Q: What does HSE06 give for a pair made of Y replacing Al and Be replacing Al in AlN (aluminum nitride) (charge 0, spin 1/2, about C1 symmetry, nucleus: N with 1 Be at 1.79 Å and 3 Al at 1.88 to 1.89 Å, 2.61 Å from the atom with the most spin)?
A: The isotropic ¹⁴N hyperfine coupling a is 17.4 MHz, the axial ¹⁴N hyperfine coupling b (A∥ = a + 2b) is 8.17 MHz, the quadrupole coupling eQVzz/h of ¹⁴N is 1.13 MHz, the field-gradient asymmetry η is 0.17, the net spin on the atom (in its Voronoi cell) is 0.155 electrons and the net s spin on the atom (in its PAW sphere) is 0.008 electrons.

Q: What does r2SCAN on HSE06 geometries give for a pair made of a N-on-B antisite defect and a B-on-N antisite defect in h-BN (at the measured lattice, charge +1, spin 1/2, about Cs symmetry, nucleus: N with 1 N at 1.34 Å and 2 B at 1.45 to 1.54 Å, with the most spin) (remark: in a test radical the isotropic part was over 25% off the all-electron value)?
A: The isotropic ¹⁴N hyperfine coupling a is 20.6 MHz and the axial ¹⁴N hyperfine coupling b (A∥ = a + 2b) is 18.2 MHz.

Q: What does PBEsol on HSE06 geometries give for a pair made of a Ga vacancy defect and Sc replacing Ga in GaN (gallium nitride) (charge 0, spin 3/2, about Cs symmetry, nucleus: N with 3 Ga at 1.92 to 1.94 Å, with the most spin, mean of 2 alike)?
A: The isotropic ¹⁴N hyperfine coupling a is 8.32 MHz, the axial ¹⁴N hyperfine coupling b (A∥ = a + 2b) is 9.91 MHz, the quadrupole coupling eQVzz/h of ¹⁴N is 2.59 MHz and the net spin on the atom (in its Voronoi cell) is 0.666 electrons.